First-principles data

crystal & space group & system & method & remark & result \\
\hline
CuIn$_2$AsS$_2$ & I-4m2 & - & r2SCAN with spin–orbit coupling & The undoped crystal's own electrons and holes change the coefficient by 10 μV/K or more up to 10¹⁹ per cm³ at 300 K, up to 10²⁰ at 600 K and up to 10²⁰ at 900 K, and the second set's often at heavier doping and lower temperature too. Those values, of which some even have their sign reversed, hang on the overlap, and on giving electrons and holes the same relaxation time. r2SCAN can close a real gap. HSE06 gives these bands a gap of 0.63 eV & intrinsic carrier concentration at 300 K 2.2e+18 per cm³; intrinsic carrier concentration at 600 K 9.1e+18 per cm³; intrinsic carrier concentration at 900 K 2.3e+19 per cm³ \\
Y$_3$C$_4$ & P4/mnc & T = 600 K & r2SCAN & metallic, and in good metals electrons carry most of the heat; the lattice part leaves out scattering by electrons, so may be too high & κ$_L$,a 2.0 W m-1 K-1; lattice thermal conductivity κ$_l$ in the b direction 2.0 W m-1 K-1; κ$_{lat}$ (c axis) 1.6 W m-1 K-1 \\
BaCu$_2$O$_4$ & I4$_1$/a & - & r2SCAN & - & Ba-projected ⟨ω$_{ph}$⟩ 106 1/cm; Cu-projected ⟨ω$_{ph}$⟩ 271 1/cm; O-projected ⟨ω$_{ph}$⟩ 430 1/cm \\
LaMg$_3$As$_3$ & R-3 & T = 600 K & r2SCAN+rVV10 & - & frequency at 50% cumulative lattice thermal conductivity for 100 nm grains 54 1/cm; frequency at 90% cumulative lattice thermal conductivity for 100 nm grains 113 1/cm \\
tetragonal thallium monosulfide & I4/mcm & holes & HSE06 with spin–orbit coupling & - & Seebeck coefficient at 600 K and a carrier concentration of 1e+18 cm⁻³ 500 μV K⁻¹; Seebeck coefficient at 600 K and a carrier concentration of 1e+19 cm⁻³ 304 μV K⁻¹; Seebeck coefficient at 600 K and a carrier concentration of 1e+20 cm⁻³ 128 μV K⁻¹ \\
InCu4Dy & F-43m & - & HSE06 & - & Seebeck coefficient S of the undoped material at 300 K 15 μV K⁻¹; Seebeck coefficient S of the undoped material at 600 K 21 μV K⁻¹; Seebeck coefficient S of the undoped material at 900 K 27 μV K⁻¹ \\
Ta$_2$Pt$_3$S$_8$ & Pbam & - & r2SCAN with spin–orbit coupling & The undoped crystal's own electrons and holes change the coefficient by 10 μV/K or more up to 10¹⁸ per cm³ at 600 K and up to 10¹⁹ at 900 K, and the second set's often at heavier doping and lower temperature too. Those values, of which some even have their sign reversed, hang on the gap, and on giving electrons and holes the same relaxation time. r2SCAN usually makes a gap too narrow. HSE06 gives these bands a gap of 1.15 eV & Seebeck coefficient S of the undoped material at 600 K -360 μV K⁻¹; Seebeck coefficient S of the undoped material at 900 K -315 μV K⁻¹ \\
Ti6C3N2 & C2/m & - & r2SCAN & - & Ti root mean square displacement (1D RMSD) at 0 K 0.036 Å; C root mean square displacement (1D RMSD) at 0 K 0.050 Å; N root mean square displacement (1D RMSD) at 0 K 0.049 Å \\
BaCaCuO3 & C2/m & at 300 K & r2SCAN & - & phonon thermal conductivity in the a direction inside one 100 nm grain 2.9 W m-1 K-1; lattice contribution to the thermal conductivity along b within one grain of size 100 nm 4.0 W m-1 K-1; lattice thermal conductivity along the c axis within a single 100 nm grain 2.3 W m-1 K-1 \\
Cs$_2$MoO$_2$S$_2$ & P2$_1$/c & - & r2SCAN and r2SCAN+rVV10 & - & ε$_∞$ 3.27; ionic dielectric constant 2.86; index of refraction (n) 1.81; birefringence 0.154; sub-bandgap reflectance 0.083; electronic polarizability α$_e$ 20.3 Å³ per formula unit \\
Sr$_2$MnTaO$_6$ & P2$_1$/c & - & r2SCAN+U & - & Sr root mean square displacement (1D RMSD) at 0 K 0.041 Å; Mn root mean square displacement (1D RMSD) at 0 K 0.036 Å; Ta root mean square displacement (1D RMSD) at 0 K 0.026 Å; O root mean square displacement (1D RMSD) at 0 K 0.059 Å \\
quartz (silica) & P3$_2$21 & holes & PBEsol on HSE06 bands with spin–orbit coupling & At their thermal speed the carriers would travel less than 0.5 nm between collisions, so transport in bands, which the calculation assumes, doesn't hold & drift mobility along the a axis at 300 K 0.86 cm²/(V s); c-axis drift mobility (300 K) 3.7 cm²/(V s) \\